* interstitially incorporated Ge close to where the HfO2/SiO2 stack meets a strained Si0.75Ge0.25(001) layer pseudomorphic to Si, 0.3 Å into the Si0.75Ge0.25 from interface 4, the lower (001) face of Si0.75Ge0.25 against SiO2, bonded to 3 Ge + 2 Si at charge +2, bonded to 1 Ge + 1 H + 1 Si at charge -1: HSE06 (remark: one site in one model; the defect moves or rebonds away from this site; this method missed its lab check) isotropic Ge-73 hyperfine coupling of the atom with the most spin (charge state -1) 0.5 MHz
* interstitial hydrogen near the HfO2/Ge(001) heterointerface, depth 2.3 Å into Ge measured from interface 2, the lower Ge(001) face facing HfO2, 2 Ge bonding partners at charge +1, 1 Ge at charge -1: HSE06 (remark: one site in one model; this method missed its lab check) isotropic Ge-73 hyperfine coupling of the atom with the most spin (charge state 0) -92.6 MHz
* germanium monovacancy near the interface of GeO2 with the (001) face of germanium, 5.1 Å into Ge from interface 1, 4-fold Ge-coordinated site: HSE06 (remark: one site in one model; this method missed its lab check) isotropic Ge-73 hyperfine coupling of the atom with the most spin (charge state -3) -139.9 MHz
* a regular Si-Si bond with added OH near the interface of SiO2 on Si0.75Ge0.25(001) strained to Si, 1.6 Å into the Si0.75Ge0.25 from interface 1: HSE06 (remark: one site in one model; its depth differs with its charge; this method missed its lab check) isotropic Ge-73 hyperfine coupling of the atom with the most spin (charge state 0) -141.1 MHz